DFT results

- ordered ZnSe0.5S0.5 [#156], superlattice, 2/2 stacking: r2SCAN meta-GGA volume per atom 21.1 Å³/atom
- V2Co2Se3S3 [#6], superlattice, 1/1 stacking: optPBE-vdW volume per atom 16.7 Å³/atom